crystal	theory	remark	result
cubic Lu₂Ti₂O₇ (110)/B3 BeTe (110) interface	r2SCAN+rVV10	-	ideal work of separation (W_sep) 0.561 J m-2; minimum interfacial distance 1.53 Å; dipole potential step across the interface -1.91 eV
Ru (0001) on top of YAlO₃ (100) (orthorhombic perovskite structure)	r2SCAN+rVV10	this method failed a lab check: a work of adhesion's change between two substrates	separation work 1.59 J m-2; W_adh (upper limit 2 × metal surface energy) 1.59 J m-2; contact angle θ 121 deg
cubic Laves phase PrMg₂ (110)/polar orthorhombic ZrO₂ (110) interface	r2SCAN+rVV10	this method failed a lab check: work of separation	ideal work of separation (W_sep) 1.91 J m-2
tetragonal AlGaAs₂ (112) [zincblende (110)]/ilmenite-type CaSnO₃ (10-14) interface	r2SCAN+rVV10	-	ideal work of separation (W_sep) 1.62 J m-2; minimum interfacial distance 1.77 Å; dipole potential step across the interface 0.728 eV
tetragonal FePt (100)/monoclinic LaTaO₄ (001) interface	r2SCAN+rVV10	this method failed a lab check: work of separation	ideal work of separation (W_sep) 1.22 J m-2
R-3m PdCoO2(01-12) on R-3m Pt3Te4(0001)	r2SCAN+rVV10	-	ideal work of separation (W_sep) 0.923 J m-2; minimum interfacial distance 2.40 Å; ΔΦ (PdCoO₂ relative to Pt₃Te₄) 0.205 eV
I41/amd ScVO4(100) on I41/amd LuVO4(100)	r2SCAN+rVV10	-	ideal work of separation (W_sep) 1.71 J m-2; minimum interfacial distance 2.13 Å; dipole potential step across the interface 0.235 eV
P42/mnm TiO2(110) on I-42d CuInSe2(101)	r2SCAN+rVV10	-	ideal work of separation (W_sep) 0.679 J m-2; minimum interfacial distance 2.19 Å; dipole potential step across the interface -0.0243 eV
trigonal ZrTe₂ (0001)/vacancy-ordered double perovskite Cs₂ZrCl₆ (110) interface	r2SCAN+rVV10	this method failed a lab check: work of separation	ideal work of separation (W_sep) 0.141 J m-2
cubic AlAs (110)/cubic CaSe (100) interface	r2SCAN+rVV10	-	ideal work of separation (W_sep) 0.346 J m-2; minimum interfacial distance 2.55 Å; dipole potential step across the interface 1.12 eV
hexagonal LaGa₂ (0001)/orthorhombic Al₂TiO₅ (011) interface	r2SCAN+rVV10	this method failed a lab check: work of separation	ideal work of separation (W_sep) 1.10 J m-2
tetragonal TiAlN₂ (001) [rock salt (100)]/tetragonal Cu₂CdSnS₄ (001) interface	r2SCAN+rVV10	this method failed a lab check: work of separation	ideal work of separation (W_sep) 1.84 J m-2
trigonal CaMg₂N₂ (10-11)/orthorhombic BaMgF₄ (010) interface	r2SCAN+rVV10	-	ideal work of separation (W_sep) 0.593 J m-2; minimum interfacial distance 2.05 Å; dipole potential step across the interface -0.0905 eV
tetragonal AgAlS₂ (101)/hexagonal BN (0001) interface	r2SCAN+rVV10	-	ideal work of separation (W_sep) 0.278 J m-2; minimum interfacial distance 3.20 Å; dipole potential step across the interface 0.371 eV
Fm-3m Ir(111) on P63mc CdS(10-10)	r2SCAN+rVV10	this method failed a lab check: work of separation	ideal work of separation (W_sep) 1.61 J m-2
orthorhombic Ni₂Si (001)/cubic ZrO₂ (110) interface	r2SCAN+rVV10	this method failed a lab check: work of separation	ideal work of separation (W_sep) 2.55 J m-2
hexagonal MoS₂ (0001)/tetragonal InPS₄ (100) interface	r2SCAN+rVV10	-	ideal work of separation (W_sep) 0.187 J m-2; minimum interfacial distance 3.32 Å; dipole potential step across the interface 0.0549 eV
tetragonal Bi₂O₂Se (112)/monoclinic TiS₃ (101) interface	r2SCAN+rVV10	-	ideal work of separation (W_sep) 0.384 J m-2; minimum interfacial distance 2.92 Å; dipole potential step across the interface -0.281 eV
orthorhombic Ti₉Se₂ (010)/cubic YMg (100) interface	r2SCAN+rVV10	-	ideal work of separation (W_sep) 2.08 J m-2; minimum interfacial distance 2.74 Å; ΔΦ (Ti₉Se₂ relative to YMg) 1.01 eV
cubic Ir (111)/cubic CaO (100) interface	r2SCAN+rVV10	this method failed a lab check: work of separation	ideal work of separation (W_sep) 1.10 J m-2
cubic Pd₃Sn (111)/rhombohedral Bi₃Se₄ (0001) interface	r2SCAN+rVV10	-	ideal work of separation (W_sep) 1.09 J m-2; minimum interfacial distance 2.52 Å; ΔΦ (Pd₃Sn relative to Bi₃Se₄) -0.00133 eV
cubic ZrN (100)/cubic TaN (100) interface	r2SCAN+rVV10	-	ideal work of separation (W_sep) 3.36 J m-2; minimum interfacial distance 2.23 Å; ΔΦ (ZrN relative to TaN) -1.02 eV
P63/mmc C(0001) on P63/mmc LiO(0001)	r2SCAN+rVV10	this method failed a lab check: work of separation	ideal work of separation (W_sep) 0.430 J m-2
tetragonal WSi₂ (001)/hexagonal MoS₂ (0001) interface, coincidence cell 2	r2SCAN+rVV10	this method failed a lab check: work of separation	ideal work of separation (W_sep) 0.598 J m-2
cubic ZnS (110)/hexagonal LiO (11-20) interface	r2SCAN+rVV10	-	ideal work of separation (W_sep) 0.788 J m-2; minimum interfacial distance 2.10 Å; dipole potential step across the interface 1.27 eV
R-3m KTbS2(10-14) on P21/c La2SiO5(010)	r2SCAN+rVV10	-	ideal work of separation (W_sep) 0.765 J m-2; minimum interfacial distance 2.17 Å; dipole potential step across the interface 0.302 eV
I-42m Zr3GeO8(001) on Fm-3m K2PtCl6(100)	r2SCAN+rVV10	-	ideal work of separation (W_sep) 0.264 J m-2; minimum interfacial distance 2.72 Å; dipole potential step across the interface 0.919 eV
cubic AlAs (110)/tetragonal BaTiO₃ (110) interface, coincidence cell 3	r2SCAN+rVV10	-	ideal work of separation (W_sep) 1.27 J m-2; minimum interfacial distance 1.78 Å
P63/mmc BaNiO3(11-20) on Fm-3m RbCl(100)	r2SCAN+rVV10	-	ideal work of separation (W_sep) 0.656 J m-2; minimum interfacial distance 2.77 Å; dipole potential step across the interface 0.917 eV
rhombohedral AlF₃ (11-20)/monoclinic La₂SiO₅ (100) interface	r2SCAN+rVV10	-	ideal work of separation (W_sep) 1.01 J m-2; minimum interfacial distance 1.77 Å; dipole potential step across the interface 3.18 eV
cubic RbI (100)/scheelite-type CaWO₄ (001) interface	r2SCAN+rVV10	-	ideal work of separation (W_sep) 0.438 J m-2; minimum interfacial distance 2.96 Å; dipole potential step across the interface -0.609 eV
Fm-3m Al(110) on P21/c Ba3As14(010)	r2SCAN+rVV10	this method failed a lab check: work of separation	ideal work of separation (W_sep) 0.797 J m-2